First-principles data

formula & space group & theory & result \\
\hline
Ga3 I1 Te4 & No. 5 & r2SCAN+rVV10 & magnetization M 0.0 μ_B/atom \\
Ga8Si & P42/n & r2SCAN & E$_{f}$ 0.1 eV atom⁻¹ \\